First-principles data

Crystal  Symmetry  Case  Functional  Result
ZnSnO2  Pbca  wavelength: 589  DFT-HSE06  index of refraction at λ = 589 nm (HSE06) 2.20; double refraction at 589 nm calculated from HSE06 hybrid-functional bands 0.012
Bi17Te2  R-3m  -  r2SCAN+rVV10  bulk modulus B 36 GPa
BaSrLa2O4  P4/mmm  -  DFT-r2SCAN  633 nm reflectivity contrast between light polarizations 7 points; CIELAB a* − b* 14
FeCo2Si6  P-3m1  -  r2SCAN, from the optical spectrum  ωp,intra 4.73 eV
tetrafluorophosphorane (PHF4)  P21/c  -  r2SCAN+rVV10  calculated density 2.54 g/cm³; energy above the lowest-energy combination of other phases 24 meV atom⁻¹; crystal binding energy relative to isolated atoms 3.85 eV atom⁻¹
titanium dibromide (TiBr2)  P63/mmc  -  HSE06+D3  maximum on-site magnetic moment 1.40 Bohr magnetons; magnetic polarization J 0.00 T
Ni2Al3Ge  Pn-3m  -  DFT-r2SCAN  E_form -0.4 eV atom⁻¹
TiWSi4  F222  spin-orbit: if heavy  the Boltzmann equation for a metal (on r2SCAN's electron-phonon coupling, with PBEsol's spin-orbit correction)  intrinsic (phonon-limited) resistivity ρe-ph at T = 300 K (r²SCAN plus SOC correction, if any) 26.83 μΩ cm; electrical resistivity due to phonon scattering at 300 K in the direction of highest conductivity (r²SCAN plus any spin-orbit coupling correction) 22.91 μΩ cm; maximum-to-minimum directional resistivity ratio from r2SCAN with any spin-orbit coupling correction 1.38; electron MFP at 300 K (r²SCAN, incl. SOC correction if any) 9.9 nm; electron mean free time in the Drude model at 300 K 16.8 fs; line resistivity at 8 nm linewidth and 300 K (square cross-section, r2SCAN with any spin-orbit coupling correction) 41.7 μΩ cm